Simulation summary

According to LAK ΔSCF on r2SCAN geometries, an O atom (neighbours Ga at 1.81 Å (which has 4 O), Zn at 2.01 Å (4 O), Zn at 2.09 Å (4 O), Zn at 2.13 Å (5 O)) in amorphous In-Ga-Zn-O (In:Ga:Zn = 2:1:3) (non-defective cell, melt-quench realization 5) (remark: not checked against measurements; a learned potential made the glass) has a core-level O 1s binding-energy shift (relative to its element's mean in the defect-free film) of 0.16 eV.
According to r²SCAN, wurtzite Al0.75Sc0.25N with Ca on 4.17% of the cation sites and Hf on 4.17% of the cation sites (stress-free, one quasi-random Al32Sc12Hf2Ca2N48 cell, uniform polarization reversal through the layered hexagonal structure) (remark: not checked against measurements) has a switching barrier of 110.2 meV per formula unit, an energy of the reversed state relative to the start, with the dopants left in place of 19.0 meV per formula unit and a spontaneous polarization (half the charge switched along c) of 110.4 μC/cm².
At the HSE06 on r2SCAN geometries level, a Ga atom (bonded to 4 O; 3.66 Å from the defect) at an O vacancy holding two H (charge +2; as one H on metal and a hydroxyl; the missing O was bonded to 1 In and 2 Zn; nearest metals Zn at 1.9 Å, Zn at 2.0 Å, In at 2.1 Å, In at 3.3 Å and Ga at 3.4 Å) in amorphous In-Ga-Zn-O (In:Ga:Zn = 3:1:2) (remark: such values missed their lab check; a learned potential made the glass) shows a quadrupole coupling C_Q of ⁷¹Ga of -10.3 MHz.
According to DD-PBE0, an O vacancy holding one H in amorphous In-Ga-Sn oxide (In:Ga:Sn = 4:1:1) (remark: a learned potential made the glass; not checked against measurements; leaves out levels buried in the valence band; some of its traps are shallow in r2SCAN, and may ionise in a larger cell) has a standard deviation over sites of the filled Kohn-Sham defect level (charge -1) of 0.33 eV.
At the HSE06 on r2SCAN geometries level, an In atom (with a share of the trapped electrons; neighbours O at 2.12, 2.13 and 2.14 Å; nearest metal In at 2.88 Å; 1.76 Å from the defect) at an O vacancy (charge 0; the missing O was bonded to 3 In; nearest metals In at 1.8 Å, In at 2.0 Å, In at 2.6 Å, In at 3.5 Å and In at 3.8 Å) in amorphous In2O3 (remark: such values missed their lab check, which had only other elements; a learned potential made the glass; the structure isn't a minimum in HSE06) shows a quadrupole coupling C_Q of ¹¹⁵In of -228 MHz and a field-gradient asymmetry η of 0.41.
At the PBEsol on r2SCAN geometries level, W on Si's site in ZrSi2 (Cmcm) (the lowest of the inequivalent sites) (remark: not checked against measurements) shows a solution energy (against bulk W and bulk Si) of 2.57 eV.
According to PBEsol ΔSCF on r2SCAN+rVV10 geometries, an Al atom (in CH6AlN2; bonded to N and C, and to 2 O of the surface) of the adsorbed product of the step O-AlMe2* + N2H4 → O-AlMe(NHNH2)* + CH4 (earlier: AlMe3 monomer binds at O-H and loses Me as CH4) on α-cristobalite SiO2(101) with 4.9 Q³ silanols/nm² (surface concentration Γ = 0.61 nm⁻²) (remark: its lab check passed, but had no case like this; its calibration, in a metal, may not carry over; the product may have lower forms) has a core-level Al 2p3/2 binding energy (from the vacuum level of the adsorbate-free surface, calibrated to one measured line) of 79.45 eV.
At the optB88-vdW//rev-vdW-DF2 level, the Rh(C2H4)/RhAl(110) adsorption system (Al/Rh-terminated, 5.9 AlCl/nm² preadsorbed) (periodic surface cell of 1.01 square nanometres) (remark: the same calculation in rev-vdW-DF2 missed its lab check on clean surfaces; an adsorbed state may be short-lived) shows a formation energy (against Rh(s), CH4(g) and H2(g)) of 0.24 eV and a change in adsorption energy from the clean surface (positive if weaker) of -1.65 eV.